DFT results

Q: What does r2SCAN+U give for V3Tc2F15 in R32?
A: The D_calc is 3.44 g/cc, the energy above the lowest-energy combination of other phases is 20 meV per atom and the DOS at the Fermi level is 0.19 per eV per atom.

Task: estimate the DFT (r2SCAN) result for TaNi4Ir4Si in P-4m2.
Answer: D_calc 15.95 g/cc, energy above the lowest-energy combination of other phases 75 meV per atom, crystal binding energy relative to isolated atoms 6.38 eV per atom and DOS at the Fermi level 0.73 per eV per atom

Q: What does DFT (r2SCAN) give for PbYVWO8 in I-4?
A: The D_calc is 6.90 g/cc, the energy above the lowest-energy combination of other phases is 46 meV per atom and the crystal binding energy relative to isolated atoms is 6.17 eV per atom.

In experiments on NaAlO2 (R-3m), the density is 3.61 g/cm³ (α-NaFeO2 type, high-pressure form, synthesised at 110 kbar and 900 C).
Q: What does DFT (r2SCAN) give for alpha-NaAlO2?
A: The D_calc is 3.63 g/cc, the energy above the lowest-energy combination of other phases is 28 meV per atom and the crystal binding energy relative to isolated atoms is 5.37 eV per atom.

Task: estimate the DFT (PBE) result for Ac2O2Se in Pnma.
Answer: D_calc 8.25 g/cc, energy above the lowest-energy combination of other phases 54 meV per atom and crystal binding energy relative to isolated atoms 6.23 eV per atom

Q: What does r2SCAN+rVV10 give for Rb2LiCuCl6 in Pnnm?
A: The D_calc is 3.14 g/cc, the energy above the lowest-energy combination of other phases is -3 meV per atom and the crystal binding energy relative to isolated atoms is 3.17 eV per atom.

Task: estimate the DFT (r2SCAN) result for La3AlI3 in Pm-3m.
Answer: D_calc 5.13 g/cc, energy above the lowest-energy combination of other phases 25 meV per atom, crystal binding energy relative to isolated atoms 3.94 eV per atom and DOS at the Fermi level 0.24 per eV per atom

Task: estimate the DFT (r2SCAN) result for K5Ag3F12 in P-1.
Answer: D_calc 3.75 g/cc and crystal binding energy relative to isolated atoms 3.35 eV per atom

Q: What does DFT (PBE) give for Li8MgAs in P6_3mc?
A: The D_calc is 1.41 g/cc, the crystal binding energy relative to isolated atoms is 1.99 eV per atom and the DOS at the Fermi level is 0.36 per eV per atom.

Task: estimate the DFT (r2SCAN) result for RuBe in Pm-3m.
Answer: D_calc 8.60 g/cc, crystal binding energy relative to isolated atoms 5.20 eV per atom and DOS at the Fermi level 0.893 per eV per atom

Q: What does DFT (r2SCAN) give for (N3S4)(HSO4) in P1?
A: The D_calc is 2.05 g/cc, the energy above the lowest-energy combination of other phases is 259 meV per atom and the crystal binding energy relative to isolated atoms is 3.60 eV per atom.

Q: What does DFT (r2SCAN) give for ordered Rb0.6Na0.4LuO2 in R-3m?
A: The D_calc is 7.43 g/cc, the energy above the lowest-energy combination of other phases is 5 meV per atom and the crystal binding energy relative to isolated atoms is 5.71 eV per atom.

Task: estimate the r2SCAN+U+rVV10 result for NiMn2VO6 in P1.
Answer: D_calc 5.30 g/cc and energy above the lowest-energy combination of other phases 50 meV per atom

Task: estimate the r2SCAN+rVV10 result for Pb2CrOsO6 in R-3.
Answer: D_calc 10.40 g/cc and crystal binding energy relative to isolated atoms 5.12 eV per atom

Task: estimate the DFT (r2SCAN) result for BaSrZrO4 in C2/m.
Answer: D_calc 5.56 g/cc, energy above the lowest-energy combination of other phases 43 meV per atom and crystal binding energy relative to isolated atoms 6.36 eV per atom

Q: What does DFT (r2SCAN) give for CuNbO3 in C2/m?
A: The D_calc is 4.93 g/cc, the energy above the lowest-energy combination of other phases is 31 meV per atom and the crystal binding energy relative to isolated atoms is 5.91 eV per atom.

Q: What does DFT (r2SCAN) give for BaRh2O4 in P2_1/m?
A: The D_calc is 6.74 g/cc and the crystal binding energy relative to isolated atoms is 5.05 eV per atom.

Task: estimate the DFT (PBE) result for H6Si2O in I4_1md.
Answer: D_calc 0.72 g/cc, energy above the lowest-energy combination of other phases 56 meV per atom and crystal binding energy relative to isolated atoms 3.28 eV per atom

Q: What does DFT (PBE) give for YNi2Al3 in P6/mmm?
A: The D_calc is 4.97 g/cc, the energy above the lowest-energy combination of other phases is 21 meV per atom, the crystal binding energy relative to isolated atoms is 4.64 eV per atom and the DOS at the Fermi level is 0.51 per eV per atom.

Task: estimate the r2SCAN+U result for KCuVF7 in C2/c.
Answer: D_calc 3.13 g/cc

Task: estimate the r2SCAN+rVV10 result for MgMnTe2 in P-4m2.
Answer: D_calc 4.32 g/cc, energy above the lowest-energy combination of other phases 13 meV per atom and crystal binding energy relative to isolated atoms 3.35 eV per atom

Q: What does DFT (r2SCAN) give for ErNiAl4 in Cmcm?
A: The D_calc is 5.51 g/cc, the energy above the lowest-energy combination of other phases is -1 meV per atom and the DOS at the Fermi level is 0.31 per eV per atom.

Task: estimate the r2SCAN+U result for Li2CrTi3O8 in P2_1/c.
Answer: D_calc 3.81 g/cc and energy above the lowest-energy combination of other phases -2 meV per atom

Q: What does DFT (r2SCAN) give for ZrIr2H7 in C2?
A: The D_calc is 7.88 g/cc, the energy above the lowest-energy combination of other phases is 93 meV per atom and the crystal binding energy relative to isolated atoms is 3.82 eV per atom.

Task: estimate the DFT (r2SCAN) result for Li4Cu2NiO5 in Pmmm.
Answer: D_calc 4.00 g/cc and crystal binding energy relative to isolated atoms 4.19 eV per atom

Q: What does r2SCAN+rVV10 give for CmBO3 in Pnma?
A: The D_calc is 8.87 g/cc, the energy above the lowest-energy combination of other phases is -48 meV per atom and the crystal binding energy relative to isolated atoms is 7.03 eV per atom.

Task: estimate the DFT (PBE) result for Rb3GdI6 in P2_1/c.
Answer: D_calc 3.82 g/cc, energy above the lowest-energy combination of other phases -12 meV per atom and crystal binding energy relative to isolated atoms 2.89 eV per atom

Task: estimate the DFT (r2SCAN) result for Tl2Pt3S4 in Fmmm.
Answer: D_calc 8.94 g/cc, energy above the lowest-energy combination of other phases 81 meV per atom and crystal binding energy relative to isolated atoms 4.12 eV per atom

Task: estimate the DFT (r2SCAN) result for Ta8C7 in Fm-3m (no spin).
Answer: D_calc 14.52 g/cc, crystal binding energy relative to isolated atoms 8.47 eV per atom and DOS at the Fermi level 0.34 per eV per atom

Q: What does DFT (r2SCAN) give for VCr in Cmmm?
A: The D_calc is 6.69 g/cc, the energy above the lowest-energy combination of other phases is 64 meV per atom, the crystal binding energy relative to isolated atoms is 4.02 eV per atom and the DOS at the Fermi level is 1.06 per eV per atom.

Q: What does DFT (r2SCAN) give for Cu2VO4 in I41/amd?
A: The D_calc is 5.13 g/cc, the crystal binding energy relative to isolated atoms is 5.00 eV per atom and the DOS at the Fermi level is 0.243 per eV per atom.

Q: What does r2SCAN+U give for BaMnO2 in P3_121?
A: The D_calc is 5.31 g/cc and the energy above the lowest-energy combination of other phases is -2 meV per atom.